Simulation summary

Pr2PdGa12 intermetallic [P4/nbm] / r²SCAN / incompressibility: 78 GPa
ordered In0.2Ga0.8Sb [R3m] / r2SCAN+rVV10 / incompressibility: 53 GPa
CaMg3Pd intermetallic [Cmmm] / r²SCAN / incompressibility: 44 GPa
FeTi2O2(PO4)2 [P21/c] / r2SCAN+U / incompressibility: 100 GPa
Zr3RhPd2Zn3 intermetallic [P-62m] / r²SCAN / incompressibility: 141 GPa
Rh3Cu4 intermetallic [I4/mmm] / r²SCAN / incompressibility: 201 GPa
ordered Hf0.5Zr0.5O2 [P-1] / r²SCAN / incompressibility: 198 GPa
antiperovskite Fe3SnC [Pm-3m] / r²SCAN / incompressibility: 147 GPa
Pd3Cu2Au3 [Immm] / r²SCAN / incompressibility: 168 GPa
RbSc3F10 [Pmma] / r²SCAN / incompressibility: 45 GPa
Nb3Rh [Pm-3n] / r²SCAN / incompressibility: 213 GPa
silver gallium germanium sulfide [I-4] / r²SCAN / incompressibility: 40 GPa